According to r2SCAN+U, LiMnCrO4 (Imma) has a magnetic moment per atom of 0.00 μB/atom. According to rev-vdW-DF2, HfSiTe (P4/nmm) has a D_calc of 8.43 g/cm3, a decomposition energy (negative if stable) of -29 meV per atom and a total density of states (TDOS) at EF of 0.22 per eV per atom. Measurements on it find a density of 8.47 g/cm³ (calculated from lattice parameters).